| formula | space group | system | method | remark | result |
|---|---|---|---|---|---|
| β-gallium oxide | C2/m, no. 12 | point defect C_O, 3-fold Ga-coordinated O site, mean distance 1.91 Å, total magnetic moment 1 μB for q = +3 and 0 μB for q = +2, metastable configuration for q = +3 | r²SCAN | it has rearranged away from the named sites; one charge is never the lowest (negative U); the host also self-traps holes; such barriers missed their lab check, and real ones can be far lower | classical capture barrier from the configuration-coordinate curves (hole capture at charge +2) 0.03 eV; Marcus capture barrier (hole capture at charge +2) 0.03 eV |
| B1-phase GaN with Zn occupying 8.33% and Si occupying 8.33% of cation sites | - | 0 GPa, Ga40Zn4Si4N48 quasirandom supercell, single configuration | r2SCAN+rVV10 | - | effective coordination number of N 5.8; mean bond length of N 2.085 Å |
| bare Cu(111) | - | F atom (bonded to Al) of intact adsorbed AlF3, coverage 1.14 per nm² | r2SCAN+rVV10 | - | bond length F-Al 1.65 Å; height above the adsorbate-free surface's top heavy atom 3.2 Å |
| interstitial chlorine in amorphous indium gallium zinc oxide (In:Ga:Zn = 1:3:2) | - | at a site where it rests at charge -1 as a chloride ion, with Cl bonded to Zn at 2.37 Å, Ga at 2.60 Å, In at 2.89 Å, Fermi level at the conduction band minimum, against ½Cl2 | HSE | a learned potential made the glass; not checked against measurements; one site in one model | formation energy (charge -1) -1.39 eV |